crystal & space group & system & method & lowest optical phonon at the zone centre (negative if imaginary) [cm⁻¹] \\
\hline
CClF$_3$ & Cmc2$_1$, no. 36 & under 4 GPa pressure & r2SCAN+D3(BJ) & 55.67 \\